formula  case  functional  remark  vertical level above valence band of β-Ga2O3 (charge +1 to +2) [eV]  reorganisation energy released in charge state +2 after vertical charge transition from +1 [eV]  configuration-coordinate difference ΔQ between the +2 and +1 charge states [amu^½ Å]
O vacancy defect near the interface of an amorphous SiO$_{2}$ film with a β-Ga$_{2}$O$_{3}$(010) substrate  site 2.4 Å inside β-Ga$_{2}$O$_{3}$, measured from interface 1, coordinated by 4 Ga  HSE  one site in one model; a metastable level; this method missed its lab check; includes rebonding  1.53  2.17  11.7